DFT results

low-density amorphous InGaZnO4 (5.24 g/cm³), In atom (bonded to 6 O; 3.98 Å from the defect) at an O vacancy holding two H (charge 0; as two H on metals; the missing O was bonded to 1 In, 1 Ga and 1 Zn; nearest metals Ga at 1.7 Å, Zn at 1.8 Å, In at 2.7 Å, Zn at 2.8 Å and In at 3.5 Å) by r²SCAN (remark: not checked against measurements; a learned potential made the glass; with the core hole its sign may differ) => In 1s XPS binding energy shift (initial-state approximation) referenced to the mean of all In sites in the defect-free film -0.17 eV, change in the atom's initial-state In 1s binding energy on introducing the defect -0.05 eV